Calculated properties

When the gas-phase dissociation InH2(OiPr)⁺ → InH2⁺ + OiPr is calculated with ωB97M-V//ωB97X-D3(BJ) (remark: not checked against measurements), the energy change on dissociation at 0 K is 1.49 eV.

We ran ωB97M-V//ωB97X-D3(BJ) on the gas-phase dissociation Ru(C2Me2)(CO)3⁺ → Ru(C2Me2)(CO)2⁺ (rearranged) + CO (C2Me2: 2-butyne) (remark: not checked against measurements; far from the other functionals) and found that its energy change on dissociation at 0 K is 1.31 eV.

When the gas-phase dissociation Et2S⁺ → CH3CH2S + C2H5⁺ (parent molecule: diethyl sulfide) is calculated with ωB97M-V//ωB97X-D3(BJ) (remark: not checked against measurements), the energy change on dissociation at 0 K is 2.73 eV.

When the gas-phase dissociation ZrCpBr3⁻ → ZrBr3 + Cp⁻ is calculated with ωB97M-V//ωB97X-D3(BJ) (remark: not checked against measurements), the energy change on dissociation at 0 K is 3.91 eV.

When the gas-phase dissociation NClBr2⁺ → NClBr + Br⁺ is calculated with ωB97M-V//ωB97X-D3(BJ) (remark: not checked against measurements), the energy change on dissociation at 0 K is 3.60 eV.

When the gas-phase dissociation GaCl3(OMe2)⁺ → GaCl2(OMe2)⁺ + Cl is calculated with ωB97M-V//ωB97X-D3(BJ) (remark: not checked against measurements), the energy change on dissociation at 0 K is 0.80 eV.

We ran ωB97M-V//ωB97X-D3(BJ) on the gas-phase dissociation (SiMeCl2)2⁺ → CH3SiCl2SiCl2⁺ + CH3 (parent molecule: 1,1,2,2-tetrachloro-1,2-dimethyldisilane) (remark: not checked against measurements) and found that its energy change on dissociation at 0 K is 1.97 eV.

When the gas-phase dissociation RhMeF⁺ → RhMe + F⁺ is calculated with ωB97M-V//ωB97X-D3(BJ) (remark: not checked against measurements; a ground state's spin is unsure), the energy change on dissociation at 0 K is 12.37 eV.